First-principles data

DFT-PBEsol predicts that the alpha-lithium gallate(11-20) surface (4.4 Å thick layer) has an electron affinity (EA) of 3.48 eV.

DFT (LDA) gives the ScB2N3(100) surface [C2/m] (10.9 Å thick layer) an electron affinity (EA) of 4.63 eV.

DFT-PBE predicts that the (110) surface of SnPbS2 [P4/mmm] (8.7 Å film) has an electron affinity (EA) of 3.51 eV.

DFT-PBEsol gives the vacancy-ordered double perovskite rubidium hexabromostannate(111) surface (6.1 Å thick layer) an electron affinity (EA) of 4.68 eV.

DFT (r2SCAN) gives the Ge2STe(010) surface [Cm] (8.1 Å thick layer) an electron affinity (EA) of 4.01 eV.

DFT-PBE predicts that the alpha-tin(001) surface (6.6-Å-thick slab passivated with hydrogen) has an electron affinity (EA) of 4.09 eV.

TPSS gives a 2D sheet of In2SeS [R3m] (4L) (remark: doubtful) an electron affinity (EA) of 5.05 eV.

DFT (r2SCAN) predicts that the (110) surface of LiAsSe2 [C2/m] (21.6 Å film) (remark: doubtful: the cells may differ in a second way, such as a distortion that only some of them made, so their differences needn't come from the stated change) has an electron affinity (EA) of 4.36 eV.

hybrid DFT (HSE06) predicts that the (11-20) surface of HgCdSeTe [R3m] (9.1 Å film) has an electron affinity (EA) of 4.15 eV.

HSEsol gives the SnSi3(11-20) surface [R3m] (6.1-Å-thick slab passivated with hydrogen) an electron affinity (EA) of 3.20 eV.

DFT-PBEsol gives a 2D sheet of SnPb3O4 (remark: doubtful) an electron affinity (EA) of 2.58 eV.

WC gives the SiGe(010) surface [Ama2] (11.1-Å-thick slab passivated with hydrogen) an electron affinity (EA) of 3.58 eV.